Calculated properties

| formula | case | theory | remark | average electrostatic potential at the atoms of layer 2 relative to those of layer 1 (layers numbered from the bottom) [mV] | average electrostatic potential at the atoms of layer 3 relative to those of layer 2 (layers numbered from the bottom) [mV] | average electrostatic potential at the atoms of layer 4 relative to those of layer 3 (layers numbered from the bottom) [mV] | average electrostatic potential at the atoms of layer 5 relative to those of layer 4 (layers numbered from the bottom) [mV] |
|---|---|---|---|---|---|---|---|
| 5-layer stack of WS2 in AbA CaC BcB AbA BaB stacking | site order: bottom to top, uppercase = anion | HSE06 on r2SCAN+rVV10 geometries | not checked against measurements | 54.8 | 49.9 | 49.0 | -6.4 |